tetragonal KNa2BN2 [I4/mmm, #139] | HSE06 hybrid DFT | theoretical E_g^dir: 3.57 eV
rhombohedral K4BaP2 [R3m, #160] | r2SCAN+rVV10 | theoretical E_g^dir: 1.43 eV